DFT-r2SCAN predicts that BiSnAu (space group F4̄3m) has an E_f of 0.02 eV per atom.
DFT-HSE06 gives RhNb (space group P4/mmm) an E_f of -0.55 eV per atom.
DFT-PBEsol gives Eu4PtPd (space group C2/m) an E_f of -0.55 eV per atom.
MS0 predicts that TiSnSe₂Te₂ (space group P2/m) (remark: doubtful: it includes the strain energy of another functional's geometry) has an E_f of -0.53 eV per atom.
r2SCAN+D3(BJ)-ATM predicts that Al₂GaAs₃ (space group Cmc2₁) has an E_f of -0.55 eV per atom.
DFT-r2SCAN predicts that Sn₂ZnMo₃V₆ (space group Immm) (remark: doubtful) has an E_f of -0.01 eV per atom.
DFT-PBEsol predicts that NbRhBa₂O₆ (space group Fm3̄m) has an E_f of -2.55 eV per atom.
DFT-r2SCAN gives CdSr₂O₃ (space group I4/mmm) an E_f of -2.38 eV per atom.
DFT-r2SCAN gives Bi₂N (space group I4₁/amd) an E_f of 0.73 eV per atom.
PBEsol+D3(BJ) predicts that Zn₃MgSeTe₃ (space group R3m) (remark: doubtful: it includes the strain energy of another functional's geometry) has an E_f of -0.50 eV per atom.
DFT-PBEsol gives Al₂CuPt (space group Fm3̄m) an E_f of -0.66 eV per atom.
SCAN gives Au₈NbTa (space group Cmmm) (remark: doubtful: it includes the strain energy of another functional's geometry) an E_f of -0.15 eV per atom.
PET-MAD-S 1.6 (machine-learned potential) gives SnRbH (space group P2₁/m) an E_f of -0.28 eV per atom.
DFT-r2SCAN gives calcium bismuthide (Ca₃Bi₂) (space group R3̄) an E_f of -1.05 eV per atom. Measurements on Ca3Bi2 (phase not stated) find a formation enthalpy of -126 kcal/mol (298 K).
DFT-PBEsol gives Ga₂Na₂SeTe₃ (space group C2) an E_f of -0.61 eV per atom.
DFT-HSE06 gives InCu₃Mg₃ (space group R3̄m) (remark: doubtful: it includes the strain energy of another functional's geometry) an E_f of -0.04 eV per atom.
r2SCAN+D3(BJ)-ATM predicts that TiRhAg2Al8 (space group P422) has an E_f of -0.10 eV per atom.
SevenNet-0 (machine-learned potential) predicts that AgPtPd₂ (space group P4/mmm) has an E_f of -0.01 eV per atom.
rSCAN predicts that AlV (space group Cmmm) (remark: doubtful: it includes the strain energy of another functional's geometry) has an E_f of -0.29 eV per atom.
DFT-PBEsol gives SnMoNb₆ (space group Pm3̄) an E_f of -0.13 eV per atom.
optB88-vdW predicts that La2Pd2Sn (space group Immm) (remark: doubtful: it includes the strain energy of another functional's geometry) has an E_f of -0.93 eV per atom.
DFT (LDA) gives BiBaLi₂P (space group I4mm) an E_f of -0.80 eV per atom.
DFT-r2SCAN predicts that NbW₂Ta (space group Pm) has an E_f of -0.05 eV per atom.
DFT-r2SCAN gives SnZn₂S₄ (space group I4̄) an E_f of -0.75 eV per atom.
DFT-r2SCAN gives CaSrSi₄ (space group P3̄m1) an E_f of -0.41 eV per atom.
DFT (LDA) gives Re₄TiSc (space group F4̄3m) (remark: doubtful: it includes the strain energy of another functional's geometry) an E_f of -0.19 eV per atom.
optB86b-vdW gives Pb₃GeSSe₃ (space group Cm) (remark: doubtful: it includes the strain energy of another functional's geometry) an E_f of -0.49 eV per atom.
DFT-r2SCAN gives AgY₂Si (space group Amm2) an E_f of -0.60 eV per atom.
DFT-HSE06 predicts that Hg₃PbSeTe₃ (space group R3m) has an E_f of -0.26 eV per atom.
r2SCAN+SOC predicts that HgCd₂Mg₂Se₅ (space group Imm2) has an E_f of -0.94 eV per atom.
DFT (LDA) gives Mg₅SrN₂Sb₂ (space group I4/mmm) an E_f of -0.79 eV per atom.
DFT-HSE06 predicts that PtCs₂Cl₂Br₂ (space group Pmm2) has an E_f of -1.46 eV per atom.